Calculated properties

Task: estimate the MACE-MPA-0+D3(BJ) (machine-learned potential) result for GaCuS2 in R-3m.
Answer: bulk modulus 81 GPa
Experiment gives GaCuS2 (chalcopyrite, I-42d) a bulk modulus of 94 GPa.

Q: What does BEEF-vdW give for Rb2CuAuC4 in P4/mmm?
A: The bulk modulus is 29 GPa.

Task: estimate the PET-OMat-S (machine-learned potential) result for Zr2Ru3PdSi2Ge in Amm2.
Answer: bulk modulus 186 GPa

Q: What does LC-ωPBE give for Sc2O3 in P63/mmc?
A: The bulk modulus is 183 GPa.
Experimentally, Sc2O3 (Ia-3) has a bulk modulus of 154 GPa.

Task: estimate the GGA-PBEsol result for TlGa2 in I4/mmm.
Answer: bulk modulus 47 GPa

Q: What does r²SCAN give for Al2SeS in P2/m?
A: The bulk modulus is 38 GPa.

Q: What does GGA-PBEsol give for CsYS2 in P63/mmc?
A: The bulk modulus is 46 GPa.

Q: What does PET-OMAD-S (machine-learned potential) give for Ta4Al3 in I4/mmm?
A: The bulk modulus is 149 GPa.